DFT results

formula	symmetry	method	ΔE_f [eV atom⁻¹]
Hg3AlOF7	#8	r²SCAN+D4	-2.1
(HF)3(NF3)	#146	r²SCAN+D3	-1.2